Calculated properties

Ag2 Cu3 Pt1 (space group P-3m1); EAM (force field) (remark: without LO-TO splitting); highest phonon wavenumber at q = 0 (without LO–TO splitting) 221 cm-1
Cs3 Rb1 S2 (space group P-4m2); r²SCAN; minimum optical phonon frequency ω_min at the Γ point (imaginary modes negative) 38.22 cm-1; ε∞ (isotropic average) 3.206; static refractive index n(0) averaged over directions 1.790; extraordinary minus ordinary refractive index 0.000
Al1 As1 In1 Sb1 (space group Pmm2), +1.2% uniaxial deformation along [010]; PBEsol+D3 (remark: doubtful: the gap is so narrow that the bands may be crossed or inverted); computed bandgap 0.1 eV
Ba1 H4 N4 Sr3 (space group Imm2); r²SCAN; static dielectric constant ε0 13